Calculated properties

Be–Ti pair (neutral atoms, isolated), lowest electronic state found, spin-unrestricted | scalar-relativistic PBE0 (remark: unlike r2SCAN's) | twice the total spin projection (2S_z) at 0.2 Å 0.00 | twice the total spin projection (2S_z) at 0.25 Å 0.00 | twice the total spin projection (2S_z) at 1.5 Å 0.00
(CH3)3CN on the (110) surface of molybdenum precovered with 9.1 oxygen atoms per nm², 1.75 nm² cell | r2SCAN+rVV10//rev-vdW-DF2 (remark: the same calculation in rev-vdW-DF2 missed its lab check on clean surfaces) | formation energy E_f with respect to gaseous CH4, NH3 and H2 1.26 eV